Simulation summary

According to MACE-MPA-0+D3(BJ) (machine-learned potential), Si-site Ga in alpha-quartz SiO₂ (1 in 9) has a substitutional energy of 5.01 eV. At the DFT-PBE level, Mg-site Na in Al₃GaMg₂O₈ (C2/m) (1 in 4) shows a substitutional energy of 4.87 eV. According to MACE-MPA-0 (machine-learned potential), La substituting for Zr (site 1 of 2) in ZrSiC2 (P3m1) (1 in 8) has a substitutional energy of 2.02 eV. According to DFT-PBE, Ti substituting for Ta in TaNbCN (P3m1) (1 in 9) has a substitutional energy of -0.74 eV. At the DFT-PBEsol level, As substituting for S (site 1 of 2) in Ge6S2SeTe3 (P1) (1 in 4) shows a substitutional energy of 0.73 eV. According to DFT-PBE, Cu-site Cd in Al₄CuPt (P4/mmm) (1 in 4) (remark: doubtful: it includes the strain energy of another functional's geometry) has a substitutional energy of 1.06 eV. According to optB88-vdW, W-site Al in WTaS₄ (P6̄m2) (1 in 4) has a substitutional energy of 2.48 eV. At the RPBE level, Ge-site Bi (site 1 of 2) in ordered Si₂.₅Ge₁.₅C (C2) (1 in 9) (remark: doubtful: it includes the strain energy of another functional's geometry) shows a substitutional energy of 1.99 eV. According to DFT-PBE, K-site Na (16-fold site) in ordered K₀.₇₅Li₀.₂₅Ge (Pnma) (1 in 12) (remark: doubtful: it includes the strain energy of another functional's geometry) has a substitutional energy of 0.49 eV. According to DFT (LDA), Se substituting for As in chalcopyrite ZnGeAs2 (I-42d) (1 in 16) (remark: doubtful: it includes the strain energy of another functional's geometry) has a substitutional energy of 0.18 eV. At the PET-OMat-S (machine-learned potential) level, Pt-site Ag in Ni₉Pt₂Mn (P2/m) (1 in 4) shows a substitutional energy of 1.07 eV. According to DFT-PBE, Zr substituting for Hf (site 2 of 3) in Hf5TiN6 (P-3m1) (1 in 20) (remark: doubtful) has a substitutional energy of -0.12 eV. At the PET-OMAD-S (machine-learned potential) level, Cu-site Li in Cu₂Sc (I4/mmm) (1 in 18) shows a substitutional energy of 0.52 eV. At the DFT-PBE level, Y-site La in CsCl-type YMg (1 in 16) shows a substitutional energy of 0.04 eV. At the DFT-PBEsol level, Zn-site Al in ZnCu (R3̄m) (1 in 16) shows a substitutional energy of -0.17 eV. According to rev-vdW-DF2, C-site B (site 4 of 5) in ZrHfAl₄C₅ (R3m) (1 in 15) (remark: doubtful: it includes the strain energy of another functional's geometry) has a substitutional energy of 2.12 eV.